Calculated properties

When a defect pair of a F-on-O substitution and a F-on-O substitution (F_O–F_O) in HfO2 (Pca2_1) (charge +1, spin 1/2, on the O site with 3 Hf at a mean 2.10 Å and the O site with 3 Hf at a mean 2.10 Å, about C1 symmetry, nucleus: F with 3 Hf at 2.17 to 2.34 Å, part of the defect, 2.17 Å from the atom with the most spin) is calculated with PBEsol on HSE06 geometries (remark: this charge is never the stable one; the electron may be partly the host's own), the Voronoi spin population of the atom is 0.008 electrons.

We ran r2SCAN on HSE06 geometries on a defect pair of a Be-on-Si substitution and a Be-on-Si substitution (Be_Si–Be_Si) in 4H-SiC (P6_3mc) (4H polytype, charge -1, spin 1/2, on the hexagonal site of Si and the hexagonal site of Si, about C1 symmetry, nucleus: Si with 4 C at 1.86 to 1.90 Å, 1.86 Å from the atom with the most spin) and found that its Voronoi spin population of the atom is 0.003 electrons.

We ran r2SCAN on HSE06 geometries on a defect pair of substitutional S and substitutional Te (S_Si–Te_Si) in Si (charge +1, spin 1/2, about Cs symmetry, nucleus: Si with 4 Si at 2.35 to 2.37 Å, 3.75 Å from the atom with the most spin, mean of 2 alike) (remark: probably depends on the cell's size; sensitive to the k-mesh) and found that its Voronoi spin population of the atom is 0.013 electrons.

When a defect pair of an Al-on-Zr substitution and a N-on-O substitution (Al_Zr–N_O) in HfZrO4 (Pc) (polar orthorhombic phase, Hf and Zr in alternate (001) planes, charge +3, spin 1/2, on the O site with 1 Hf and 2 Zr at a mean 2.11 Å, about C1 symmetry, nucleus: Hf with 7 O at 2.06 to 2.30 Å, 3.1 Å from the atom with the most spin) is calculated with PBEsol on HSE06 geometries, the Voronoi spin population of the atom is 0.012 electrons.

We ran PBEsol on HSE06 geometries on a defect pair of a Ga-on-As antisite defect and a missing As atom (Ga_As–V_As) in GaAs (charge +2, spin 1/2, about Cs symmetry, nucleus: As with 4 Ga at 2.43 to 2.46 Å, 4.02 Å from the atom with the most spin, mean of 2 alike) (remark: probably depends on the cell's size) and found that its Voronoi spin population of the atom is 0.022 electrons.